First-principles data

| compound | symmetry | system | theory | remark | result |
|---|---|---|---|---|---|
| non-crystalline HfO$_{2}$ layer over a non-crystalline InGaZnO$_{4}$ underlayer | - | O atom (bonded to 1 H at 0.98 Å and 2 Ga at 1.86 to 1.90 Å; bonded to the added H; 4.2 Å into the amorphous InGaZnO4 from the interface) at a Ga vacancy with added 2 H (charge +2; spin moment 1 μB; 2.3 Å into the amorphous InGaZnO4 from the interface) in a stack | DFT-HSE06 | one small model of the interface; includes a wider rearrangement of the stack; atoms move off their sites | oxygen partial atomic charge (IAO scheme, ground state) -0.71 e |
| calcium- and silicon-codoped wurtzite GaN, with 16.7% and 16.7% of cation sites occupied, respectively | - | -2% biaxially strained (0001) film, disorder represented by a single Ga$_{32}$Ca$_{8}$Si$_{8}$N$_{48}$ SQS, concerted polarization flip through the flat-layered hexagonal structure | DFT-r2SCAN | not checked against measurements | ferroelectric switching barrier 524.4 meV per formula unit; reaction energy of polarization switching, E$_{final}$ − E$_{initial}$, without dopant rearrangement -5.0 meV per formula unit; ½ΔP on switching, c-axis component 134.9 μC/cm2 |
| amorphous phase of In-Ga-Zn-O with 2:1:3 cation stoichiometry | - | Zn atom (bonded to 4 O; 3.18 Å from the defect) at an O vacancy (charge 0; the missing O was bonded to 2 In, 1 Ga and 1 Zn; nearest metals In at 2.3 Å, In at 2.4 Å, Zn at 2.5 Å, Ga at 3.0 Å and Zn at 3.2 Å) | DFT-r2SCAN | not checked against measurements; a learned potential made the glass; with the core hole its sign may differ | initial-state ΔBE(Zn 1s) vs. the Zn mean in the defect-free film 0.51 eV; Zn 1s binding energy shift in the initial-state approximation, relative to the same atom without the defect 0.21 eV |
| zinc-blende GaSb | F-43m | vacancy of Ga, in its lowest form at each charge | DD-r²SCAN | not checked against measurements | relaxation volume at charge -2, Fermi level at the top of the valence band -21.0 Å^3; relaxation volume in charge state -2 with the Fermi level at the conduction band minimum -67.5 Å^3; rate of change of the formation energy with equibiaxial tensile strain in (001), charge -2, Fermi level at the top of the valence band 83 meV/%; lowest slope of formation energy vs. tensile strain among defect orientations, uniaxial stress along [110], charge -2, Fermi level at the valence band maximum 17 meV/%; strain coefficient of the formation energy (tension positive) for uniaxial loading along [110] with free lateral relaxation, most positive over orientations, charge -2, Fermi level at E$_{V}$ 63 meV/% |
| α-Al$_{2}$O$_{3}$ | R-3c, #167 | $\mathrm{F_{O}}$-$\mathrm{V_{O}}$ associate, total magnetic moment 1 μB for q = 0 and 0 μB for q = -1 | HISS | such values missed their lab check | emission linewidth at 0 K for hole capture by the -1 charge state 0.75 eV |
| hydroxylated (-111) facet of m-HfO$_{2}$ bearing 2.3 terminal and 2.3 bridging OH groups plus 2.3 adsorbed H$_{2}$O per nm² | - | C atom (in C4F5; bonded to 2 C and F; C-C 1.33 to 1.43 Å, C-F 1.36 Å) of reacted hexafluorobutadiene (split into F (on Hf) and C4F5 (on O)), surface coverage 0.76 nm⁻² | PBEsol ΔSCF on r²SCAN+rVV10 geometries | its lab check passed, but had no case like this; other products may be lower | E$_{B}$(C 1s) (adsorbate-free surface E$_{vac}$ = 0, calibrated to one experimental line) 292.11 eV |
| Pca2₁ ZrO$_{2}$ with Ge on 6.25% and Sn on 6.25% of the cation sites | - | σ = 0, one Zr$_{28}$Ge$_{2}$Sn$_{2}$O$_{64}$ SQS supercell, coherent polarization reversal with polar/spacer layer exchange | DFT-PBEsol | not checked against measurements | ferroelectric switching barrier 11.3 meV per formula unit; reaction energy of polarization switching, E$_{final}$ − E$_{initial}$, without dopant rearrangement -4.8 meV per formula unit; ½ΔP on switching, c-axis component 39.8 μC/cm2 |
| O vacancy near the interface of SiO$_{2}$ on Si-strained Si$_{0.5}$Ge$_{0.5}$(001) | - | 0.9 Å into the Si0.5Ge0.5 from interface 1, total charge 0, reaction: among the atoms of Si-Si + NH3, a step that breaks N-H and forms Si-H | r²SCAN+rVV10 | one path at one site in one model; not checked against measurements | reaction energy (negative = exothermic) -0.42 eV |
| amorphous ternary oxide containing indium and gallium in a mole ratio of 1 to 5 | - | Ga atom (with a share of the trapped electrons; neighbours O at 1.94, 1.98, 2.04 and 2.10 Å; nearest metal Ga at 2.55 Å; 1.72 Å from the defect) at an O vacancy (charge 0; the missing O was bonded to 3 Ga; nearest metals Ga at 1.4 Å, Ga at 1.7 Å, Ga at 2.8 Å, Ga at 3.1 Å and Ga at 3.3 Å) | LAK on r²SCAN geometries | such values missed their lab check; a learned potential made the glass; includes a lasting rearrangement of the glass | ⁷¹Ga quadrupole coupling C_Q (eQV_zz/h) 33.7 MHz; electric field gradient asymmetry parameter 0.04 |
| gaseous RhH(PF3)3 | - | name: hydridotris(trifluorophosphine)rhodium | G0W0@ωB97X-D3(BJ)//ωB97X-D3(BJ) | not checked against measurements | ionization energy of occupied level 13, counted from the highest, degenerate levels grouped 19.3 eV; ionization energy of occupied level 14, counted from the highest, degenerate levels grouped 19.8 eV; ionization energy of occupied level 15, counted from the highest, degenerate levels grouped 22.9 eV; ionization energy of occupied level 16, counted from the highest, degenerate levels grouped 38.6 eV; ionization energy of occupied level 17, counted from the highest, degenerate levels grouped 40.2 eV |
| Al$_{0.67}$Sc$_{0.33}$N with dual cation substitution by Mg (2.08%) and Si (2.08%) in the layered-hexagonal (h-BN-type) phase, layers held planar | - | σ = 0, single SQS configuration, Al$_{30}$Sc$_{16}$SiMgN$_{48}$ | r²SCAN+rVV10 | - | average Bader charge per Al atom 2.51 e; average Bader charge per Sc atom 1.88 e; average Bader charge per Mg atom 1.70 e; average Bader charge per Si atom 3.12 e; average Bader charge per N atom -2.29 e |
| insertion reaction RuF₅ + SiF₂ → Ru(SiF₃)F₄ in the gas phase | - | - | collision theory for hard spheres 5 Å across | not checked against measurements; no saddle was found, and the real rate may be far lower; may be far slower at low pressure | log10 of an upper limit on the rate constant (cm³ molecule⁻¹ s⁻¹) at 100 °C in the high-pressure limit -9.5; log10 of an upper limit on the rate constant (cm³ molecule⁻¹ s⁻¹) at 200 °C in the high-pressure limit -9.5; log10 of an upper limit on the rate constant (cm³ molecule⁻¹ s⁻¹) at 300 °C in the high-pressure limit -9.4; log10 of an upper limit on the rate constant (cm³ molecule⁻¹ s⁻¹) at 400 °C in the high-pressure limit -9.4 |
| pristine TiN (100) facet | - | surface Ti atom (bonded to 5 N, and to N of the adsorbate; 0.2 Å above the adsorbate-free surface's top heavy atom) beside the adsorbed product of the step Zr(NMe2)4 → Zr(NMe2)3* + NMe2*, surface coverage 0.86 nm⁻² | r²SCAN ΔSCF on r²SCAN+rVV10 geometries | its lab check passed, but had no case like this; the program warned about the relaxation's electronic state; its calibration, in a metal, may not carry over; the product may have lower forms | binding energy of the Ti 2p3/2 photoemission line (zero at the Fermi level, calibrated using one measured line) 455.24 eV |
| fluorinated (-111) facet of m-HfO$_{2}$ carrying 18.3 F per square nanometre | - | reaction Hf(THF)2* + 4 F* → Hf vacancy + HfF4(THF)2(g) at a top Hf atom (originally bonded to 6 F; already out on the surface, 6.3 Å from its lattice site), restructured surface, 1.31 nm² supercell | r²SCAN+rVV10 | not checked against measurements; the surface has many rebuilt forms, and lower ones may exist; the surface is metastable, as it has a lower form | E$_{des}$ of the etch product 3.99 eV |
| Pca2₁ Hf$_{0.5}$Zr$_{0.5}$O$_{2}$ with Sr on 3.12% and W on 3.12% of the cation sites | - | σ = 0, single SQS configuration, Hf$_{15}$Zr$_{15}$SrWO$_{64}$ | r²SCAN+rVV10 | - | average dynamical charge of Sr, Born (transverse) 2.64 e; average dynamical charge of Hf, Born (transverse) 5.27 e; average dynamical charge of Zr, Born (transverse) 5.33 e; average dynamical charge of W, Born (transverse) 6.69 e; average dynamical charge of O, Born (transverse) -2.63 e |
| tetragonal GeO$_{2}$ | - | $\mathrm{Ta_{Ge}}$ defect, lowest-energy structure taken separately for each charge | DFT-r2SCAN | not checked against measurements | relaxation volume at charge +1, Fermi level at the top of the valence band 7.5 Å^3; relaxation volume in charge state +1 with the Fermi level at the conduction band minimum 15.7 Å^3; rate of change of the formation energy with equibiaxial tensile strain in (001), charge +1, Fermi level at the top of the valence band -119 meV/%; strain coefficient of the formation energy for uniaxial stress along [100], tension positive, charge state q = +1, E$_{F}$ = VBM -31 meV/% |
| diffusion of the pair of substitutional As and a vacancy on Si sites along the Σ3 (111)[1-10] symmetric tilt grain boundary in diamond-cubic Si | - | defect charge state 0 | DFT-PBEsol | not checked against measurements | segregation energy relative to the same defect in bulk Si (negative = favorable) -0.14 eV |
| clean (111) surface of copper | - | band of the twist of CH2 bonded to C and S (mixed with the rock of CH3 bonded to C; the lower in wavenumber of 2 such; one mode per cell) at the reacting site after the step EtSH → SEt* + H* (EtSH dissociates at a bond to H), computational cell 0.9 nm² in area | r²SCAN+rVV10 | not checked against measurements; the product may have lower forms | IR intensity per cell with the field normal to the surface 0.1 km/mol |
| additional W atom in phosphosilicate glass (PSG) containing one P atom for every eight Si atoms | - | charge state 0, averaged over the lowest-energy site in each cell | PBEsol on r²SCAN geometries | not checked against measurements; the glass is a bond-switching model | dissolution energy relative to bulk W 2.91 eV; dissolution energy with respect to a free W atom -6.24 eV |
| fluorine interstitial (F_i) in a-InGaZnO$_{4}$ quenched at a rate of 3 K/ps | - | at a site where it rests at charge -1 as a fluoride ion, with F bonded to Zn at 2.04 Å, In at 2.23 Å, Zn at 2.30 Å, In at 2.43 Å, Fermi level at the conduction band minimum, against ½F2 | DFT-r2SCAN | a learned potential made the glass; not checked against measurements; one site in one model; includes a lasting rearrangement of the glass | energy required to form the defect in charge state -1 -3.12 eV |
| amorphous ternary oxide containing gallium and zinc in a mole ratio of 1 to 2 | - | Zn atom (neighbours O at 1.88 and 1.98 Å; H at 1.53 Å; nearest metal Zn at 3.15 Å; 1.53 Å from the defect) at an O vacancy with one H 2.4 Å away (charge -1; as H on metal; the missing O was bonded to 1 Ga and 3 Zn; the metals nearest to the vacant site are Zn at 1.6 Å, Ga at 1.8 Å, Zn at 2.0 Å, Zn at 2.5 Å and Zn at 3.5 Å) | HSE06 ΔSCF on r²SCAN geometries | not checked against measurements; a learned potential made the glass; metals trap two of the electrons, and in HSE06 such forms are almost never as stable as charge +1; without the cell's charged background, about 0.2 eV higher per unit of positive charge | Zn 2p binding energy relative to the average for zinc in the defect-free film 0.10 eV |
| amorphous SiO$_{2}$ surface with an OH density of 4.1 nm⁻² | - | etch step (*O)2SiF2 + HF(g) + NH3(g) → (*O)SiF3 + *OH + NH3(g) (HF breaking the Si-O back bond, with NH3 as the proton's relay; once the site has reacted with 1 HF), initial bond lengths at one Si site: Si–F 1.57 and 1.57 Å, Si–O 1.61 and 1.61 Å, cell area 1.45 nm² | HSE06-D3(BJ)//r²SCAN+rVV10 | not checked against measurements; a proton is already shared or passed in the adsorbed state; one patch of a glass that a learned potential made; one site of one small amorphous model; the surface is metastable, as it has a lower form | total adsorption energy of both molecules before reaction, negative if bound -1.55 eV |
| Ruddlesden-Popper phase Sr$_{5}$Ti$_{4}$O$_{13}$ with 2 Ca substituted for Sr in a cell of 2 formula units | - | lowest arrangement found, stress-free, space group Cc | DFT-PBEsol | not checked against measurements | lowest optical phonon frequency at q = 0 (44-atom cell, no non-analytic correction) 33 cm^-1; highest zone-centre optical phonon frequency in the 44-atom cell without LO-TO splitting 815 cm^-1 |
| bond cleavage in NH$_{3}$* to yield NH$_{2}$* and H* on Ru(10-15) with an acetylacetonate adlayer of 1.8 ligands nm⁻² | - | 1.69 nm² cell, acac: acetylacetonate | RPBE//rev-vdW-DF2 | - | transition-state energy relative to the adsorbed reactant 1.26 eV; reverse reaction barrier with respect to separately adsorbed products 1.38 eV |